Simulation summary

MgHgTe2 (space group I-42d) by r²SCAN => density 5.76 g/cm^3, E_compound − E_competing phases 14 meV per atom, atomisation energy per atom 2.29 eV per atom
CaAl4O7 (space group C2/c) by r²SCAN => density 2.90 g/cm^3, E_compound − E_competing phases 3 meV per atom, atomisation energy per atom 6.34 eV per atom [experimental value: density 2.9 g/cm³ (monoclinic, theoretical density)]
LiHfON (space group I41md) by r²SCAN => density 8.15 g/cm^3, E_compound − E_competing phases 23 meV per atom, atomisation energy per atom 6.26 eV per atom
Ba2IrO4 (space group I4/mmm) by r²SCAN => density 8.19 g/cm^3, E_compound − E_competing phases 14 meV per atom, atomisation energy per atom 5.35 eV per atom, density of states at the Fermi energy 0.38 per eV per atom
Ag2CuAsSe4 (space group I-4) by r²SCAN+rVV10 => density 5.81 g/cm^3, E_compound − E_competing phases 34 meV per atom, atomisation energy per atom 3.14 eV per atom, density of states at the Fermi energy 0.01 per eV per atom
CuAu-I ordered InGaAs2 (space group P-4m2) by r²SCAN => density 5.44 g/cm^3, E_compound − E_competing phases 24 meV per atom, atomisation energy per atom 3.14 eV per atom
Li2Ca2Sn3 (space group Cmcm) by r²SCAN => density 4.17 g/cm^3, E_compound − E_competing phases 43 meV per atom, atomisation energy per atom 3.01 eV per atom, density of states at the Fermi energy 0.44 per eV per atom
TaNb5C4 (space group C2/m) by r²SCAN => density 8.83 g/cm^3, E_compound − E_competing phases 56 meV per atom, atomisation energy per atom 7.67 eV per atom, density of states at the Fermi energy 0.28 per eV per atom
Tm3Ni3Al (space group Cmcm) by r²SCAN => density 9.30 g/cm^3, E_compound − E_competing phases 16 meV per atom, density of states at the Fermi energy 0.70 per eV per atom
LiSc3Rh4 (space group Im-3m) by r²SCAN => density 7.39 g/cm^3, atomisation energy per atom 5.27 eV per atom, density of states at the Fermi energy 0.389 per eV per atom
FeNi5P (space group P4/mmm) by r²SCAN => density 8.05 g/cm^3, E_compound − E_competing phases 10 meV per atom, atomisation energy per atom 4.77 eV per atom, density of states at the Fermi energy 0.24 per eV per atom
ilmenite-type MgGeO3 by r²SCAN+U => density 4.96 g/cm^3, E_compound − E_competing phases 9 meV per atom [experimental value: density 4.97 g/cm³ (ilmenite)]
Sc2NiIn8 (space group P4/mmm) by r²SCAN => density 7.43 g/cm^3, E_compound − E_competing phases 6 meV per atom, atomisation energy per atom 3.24 eV per atom, density of states at the Fermi energy 0.36 per eV per atom
Sc2WC2 (space group P-3m1) by r²SCAN => density 7.16 g/cm^3, E_compound − E_competing phases 61 meV per atom, atomisation energy per atom 6.76 eV per atom, density of states at the Fermi energy 0.23 per eV per atom
LiInCr4S8 (space group F-43m) by r²SCAN => density 3.68 g/cm^3, E_compound − E_competing phases -31 meV per atom, atomisation energy per atom 4.07 eV per atom
RbAgCl4 (space group C2/c) by r²SCAN+rVV10 => density 3.34 g/cm^3, E_compound − E_competing phases 45 meV per atom, atomisation energy per atom 2.65 eV per atom